Crystal	Space group	Functional	Result
B2 O2 Rb1 Sc2	P-3m1	r2SCAN	enthalpy of formation -1.93 eV per atom
Hf1 Li2 Mg1 N4 Zr1	P2/c	r2SCAN	magnetic moment 0.00 Bohr magnetons per atom